Calculated properties

Ir3Pt (space group C2/m), Pd substituting for Pt, 1 in 9 by HSE06 (remark: doubtful: it includes the strain energy of another functional's geometry) => ΔE_sub 0.02 eV